Calculated properties

RPBE//rev-vdW-DF2 run on reaction MoH2Cp2* → MoHCp2* + H* on Mo(110) precovered with 11.4 O per nm², lateral cell area: 1.75 nm² (remark: the layer has a lower arrangement that the search missed; the barrier may be far too high, as the path may not begin at the reactant's lowest pose; the layer rearranges into a higher form than its reference, and a lower one may exist; a lower path, on which other bonds change too, may exist; the reactant is unbound in this method, so this means little) finished: activation barrier from the adsorbed reactant = 2.22 eV
rev-vdW-DF2 run on c-[C(CH)CH(O)CHCCCH]* → CHCCHCCCHCHO* on Ru(101̄1) (remark: this method missed its lab check) finished: activation barrier from the adsorbed reactant = 1.00 eV
RPBE//rev-vdW-DF2 run on elementary step CCHCHCCHC(C)O* + * → CCHCHCCHCO* + C* on Rh(211) finished: activation barrier from the adsorbed reactant = 0.82 eV
RPBE//rev-vdW-DF2 run on bond scission of adsorbed CH₃C(O)CHCHCHCH that gives CH₂C(O)CHCHCHCH* and H* on iridium (211) finished: activation barrier from the adsorbed reactant = 0.71 eV